{"compound": "Al4BGa3N8", "space_group": "Cm, No. 8", "system": "neutral Ga on the Al site (site 2 of 3), 32-atom cell, from the pure elements", "method": "DFT-LDA", "remark": "doubtful: it includes the strain energy of another functional's geometry", "ΔE_f [eV]": 1.90}
{"compound": "AlAsGa4P4", "space_group": "I-4m2, No. 119", "system": "(100) slab, 7.8 Å film", "method": "r2SCAN meta-GGA", "γ_surf [J/m2]": 0.88}
{"compound": "Mg2Cd2Se3Te", "space_group": "C2", "system": "Sb substituting for Se (site 2 of 2), 1 in 12", "method": "PBEsol+D3(BJ)", "remark": "doubtful: it includes the strain energy of another functional's geometry", "substitution energy [eV]": 2.85}
{"compound": "Ge3HfPt4Sr2", "space_group": "C222, No. 21", "system": "Au substitutional on Pt (site 1 of 3), 1 in 12", "method": "r²SCAN+rVV10", "near-Fermi-level density of states (DOS, window half-width ≈ 0.4 eV) [states/eV per atom]": 0.521}
{"compound": "I6Mg2V", "space_group": "C2/m, No. 12", "system": "2D slab, 2 layers", "method": "EV93", "electron affinity χ [eV]": 2.93}
{"compound": "AgBeO4V", "space_group": "I-4, No. 82", "system": "neutral Be on the Ag site, 35-atom cell, from the pure elements", "method": "r²SCAN+D3(BJ)-ATM", "ΔE_f [eV]": -0.86}
{"compound": "CoLaZn", "space_group": "P-62m, No. 189", "system": "(10-10) slab, 18.2 Å film", "method": "SevenNet-l3i5 (machine-learned potential)", "γ_surf [J/m2]": 0.82}
{"compound": "Sb10Se3", "space_group": "R-3m, No. 166", "system": "Br substitutional on Se (6-fold site), 1 in 12", "method": "r²SCAN+rVV10", "near-Fermi-level density of states (DOS, window half-width ≈ 0.4 eV) [states/eV per atom]": 0.195}
{"compound": "ZnMnAsO", "space_group": "P4/nmm", "method": "PBEsol+DMFT", "largest long-lived d-shell local moment in the paramagnetic state [μ_B]": 4.613, "maximum equal-time d-shell moment [μ_B]": 4.655}
{"compound": "CuPd2V", "space_group": "Cmmm, No. 65", "method": "r2SCAN meta-GGA", "near-Fermi-level density of states (DOS, window half-width ≈ 0.4 eV) [states/eV per atom]": 0.824}
{"compound": "MgSe3TeZn3", "space_group": "R3m, No. 160", "method": "rMS-RPBEl", "CBM effective mass [mₑ]": 0.14}
{"compound": "YZrHCl", "space_group": "R3m", "system": "(11-20) surface, 7.0 Å film", "method": "r2SCAN meta-GGA", "E_vac − E_VBM [eV]": 2.88}
{"compound": "NpO2F2", "space_group": "R-3m", "system": "sheet, 2 layers", "method": "mBEEF", "E_vac − E_VBM [eV]": 8.21}
{"compound": "IrRh2Ni2Al5", "space_group": "P4/mmm", "system": "(110) surface, 4.2 Å film", "method": "DFT (PBEsol)", "work function Φ [eV]": 4.87}
{"compound": "NiAs-type IrSn", "space_group": "P6_3/mmc, No. 194", "system": "Bi substitutional on Ir, 16.7% Bi", "method": "rev-vdW-DF2", "near-Fermi-level density of states (DOS, window half-width ≈ 0.4 eV) [states/eV per atom]": 0.602}
{"compound": "BaBi3", "space_group": "Pm-3m, No. 221", "system": "(311) slab, 6.1 Å film", "method": "r2SCAN meta-GGA", "γ_surf [J/m2]": 0.34}
{"compound": "TiPd5Si", "space_group": "P4/mmm", "system": "neutral Pd vacancy (11-fold site), 28-atom cell", "method": "r2SCAN meta-GGA", "average outward breathing displacement of the defect's nearest neighbours [Å]": -0.042, "displacement d_max of the most displaced host atom [Å]": 0.085}
{"compound": "BrRhTe", "space_group": "P3m1, No. 156", "method": "LDA+SOC", "lowest optical phonon frequency at Γ (imaginary shown as negative) [cm⁻¹]": 121.5}
{"compound": "Ag3AlCa2Sn4", "space_group": "P-4m2, No. 115", "system": "neutral Ag interstitial, 30-atom cell", "method": "optB88-vdW", "near-Fermi-level density of states (DOS, window half-width ≈ 0.4 eV) [states/eV per atom]": 0.231}
{"compound": "Sr4SbP2", "space_group": "I-42d", "method": "HSE06 hybrid DFT", "near-Fermi-level density of states (DOS, window half-width ≈ 0.4 eV) [states/eV per atom]": 0.662}
{"compound": "AuHf4N2Sn", "space_group": "P-6m2, No. 187", "system": "(11-20) slab, 8.1 Å film", "method": "r2SCAN meta-GGA", "average distance from each atom to its closest neighbor [Å]": 2.339, "vertical distance between the film's topmost and bottommost nuclei [Å]": 6.821, "smallest interatomic separation [Å]": 2.086}
{"compound": "WMoS3Te", "space_group": "Pm", "method": "PET-OMat-S+D3(BJ) (machine-learned potential)", "K_0 [GPa]": 54}
{"compound": "Mo3NZn2", "space_group": "P4_132, No. 213", "system": "(001) slab, 6.7 Å film", "method": "r2SCAN meta-GGA", "computed band gap E_g [eV]": 0.00}
{"compound": "As2Ga7P2Sb3", "space_group": "Cm, No. 8", "system": "neutral Ga on the Sb site (site 2 of 3), 28-atom cell, from the pure elements", "method": "HSE06 hybrid DFT", "remark": "doubtful: it includes the strain energy of another functional's geometry", "ΔE_f [eV]": 1.60}